DFT results

Task: estimate the vdW-DF-C09 result for Re4CoNiSn6 (Immm) (remark: doubtful: the cell and its end members may not have kept one structure).
Answer: energy of mixing from Re2CoSn3 and Re2NiSn3 in the Cmmm structure -6.113 meV/atom